Computed values

K3MnCrO8 (space group R3m) | r2SCAN with spin–orbit coupling (remark: The undoped crystal's own electrons and holes change the coefficient by 10 μV/K or more up to 10¹⁹ per cm³ at 900 K, and the second set's often at heavier doping and lower temperature too. Those values hang on the gap, and on giving electrons and holes the same relaxation time. r2SCAN usually makes a gap too narrow. HSE06 gives these bands a gap of 2.05 eV) | intrinsic Seebeck coefficient along the a axis at 600 K: 712 μV K⁻¹ | intrinsic Seebeck coefficient along the a axis at 900 K: 478 μV K⁻¹ | undoped thermopower at 600 K with ∇T along c: 850 μV K⁻¹ | undoped thermopower at 900 K with ∇T along c: 586 μV K⁻¹